Calculated properties

tetragonal HfAlCrN3 in I4mm by WC → calculated band gap 0.00 eV
Ge2SbGaTe5 in P3m1, -1.6% biaxial strain in the (0001) plane by rev-vdW-DF2 → a-axis length 4.127 Å, cell length c 17.06 Å, volumetric mass density 6.430 g/cc, mean nearest-neighbor separation 2.911 Å, min. Sb–1NN distance 2.990 Å, longest Sb–X distance (X = first-shell neighbor) 3.170 Å
rhombohedral AlGa2Sc2N5 in R3m by PET-OMAD-S+D3(BJ) (machine-learned potential) → mean atomic volume 9.7 Å³ per atom
orthorhombic Al4Pt in Ccce by PET-OMat-S (machine-learned potential) → enthalpy of formation -0.39 eV/atom